## Mo2W5 [R-3m], on the lattice of Ta2W5
WC results
density of states N(E) averaged over approximately EF ± 0.2 eV: 0.522 states/eV per atom